Calculated properties

According to MACE-MPA-0 (machine-learned potential), the (001) surface of TaNi4P2 in P42/mnm, no. 136 (3.5 Å slab) has a surface formation energy of 1.70 J m-2.
According to r2SCAN+SOC, the (110) surface of Mg2AuAg in Fm-3m, no. 225 (9.2 Å slab) (remark: doubtful: it includes the strain energy of another functional's geometry) has a surface formation energy of 0.97 J m-2.
At the PBEsol level, the (11-20) surface of ZrTiB4 in P6/mmm (6.2 Å film) shows a surface formation energy of 3.99 J m-2.
According to PBEsol, the (100) surface of Lu2Au2In in P4/mbm (3.9 Å film) has a surface formation energy of 1.34 J m-2.
At the LDA level, the (100) surface of Sc4GeO8 in C2/m, no. 12 (10.1 Å slab) (remark: doubtful: it includes the strain energy of another functional's geometry) shows a surface formation energy of 1.15 J m-2.
At the optB88-vdW level, the (10-10) surface of Ba2MgF6 in P-3m1, no. 164 (14.9 Å slab) (remark: doubtful: it includes the strain energy of another functional's geometry) shows a surface formation energy of 0.90 J m-2.
At the PBEsol level, the (110) surface of Rh5CoAl4 in P4/mmm, no. 123 (8.3 Å slab) shows a surface formation energy of 2.19 J m-2.
At the HISS level, the (110) surface of YPt2Ge in Pnma (7.6 Å film) (remark: doubtful: it includes the strain energy of another functional's geometry) shows a surface formation energy of 1.40 J m-2.
At the rev-vdW-DF2 level, the (10-10) surface of Mg3PdGa2Al3 in P-62m, no. 189 (17.8 Å slab) (remark: doubtful: it includes the strain energy of another functional's geometry) shows a surface formation energy of 1.09 J m-2.
At the PET-OMAD-S (machine-learned potential) level, the (11-20) surface of Ca2SnTe3 in P-3m1, no. 164 (4.5 Å slab) shows a surface formation energy of 0.38 J m-2.
According to r2SCAN+D3(BJ), the (10-10) surface of Au2Cu in P-62m, no. 189 (13.0 Å slab) has a surface formation energy of 1.54 J m-2.
At the HSE06 level, the (10-10) surface of Sc4Rh2CuZn in R-3m, no. 166 (6.6 Å slab) (remark: doubtful: it includes the strain energy of another functional's geometry) shows a surface formation energy of 1.57 J m-2.
At the vdW-DF3-opt1 level, the (11-20) surface of CsSnBi in P63mc, no. 186 (9.2 Å slab) (remark: doubtful: it includes the strain energy of another functional's geometry) shows a surface formation energy of 0.43 J m-2.
At the MEAM (force field) level, the (10-10) surface of CoV in P63/mmc, no. 194 (4.1 Å slab) shows a surface formation energy of 2.37 J m-2.
According to PBEsol, the (110) surface of Ba8Pt3Pd2 in C2/m (7.6 Å film) has a surface formation energy of 0.46 J m-2.
At the PET-OMat-S (machine-learned potential) level, the (101) surface of SrAl2Te4 in P4/nbm, no. 125 (7.7 Å slab) shows a surface formation energy of 0.40 J m-2.
At the PBEsol level, the (11-20) surface of ZrNiSi in P63mc, no. 186 (6.0 Å slab) (remark: doubtful: the cells may differ in a second way, such as a distortion that only some of them made, so their differences needn't come from the stated change) shows a surface formation energy of 2.34 J m-2.
According to EAM (force field), the (11-20) surface of PtPd5 in P-6m2, no. 187 (4.1 Å slab) has a surface formation energy of 2.00 J m-2.
At the HSE06 level, the (100) surface of Fr4OCl2 in I4/mmm, no. 139 (8.7 Å slab) shows a surface formation energy of 0.10 J m-2.
At the HSE06 level, the (110) surface of Ba2SrSeO6 in Fm-3m (5.9 Å film) shows a surface formation energy of 1.03 J m-2.
According to PBEsol, the (110) surface of ZrAu2Ga in Fm-3m, no. 225 (11.6 Å slab) has a surface formation energy of 1.22 J m-2.
According to HSE06, the (100) surface of Ba2SnBi2 in P4/mbm, no. 127 (16.8 Å slab) (remark: doubtful: it includes the strain energy of another functional's geometry) has a surface formation energy of 0.31 J m-2.
At the PBEsol level, the (110) surface of MgRuIrSn in F-43m (8.9 Å film) shows a surface formation energy of 1.89 J m-2.
At the PET-OMAD-S (machine-learned potential) level, the (110) surface of MoCu in P4/mmm (9.1 Å film) shows a surface formation energy of 2.51 J m-2.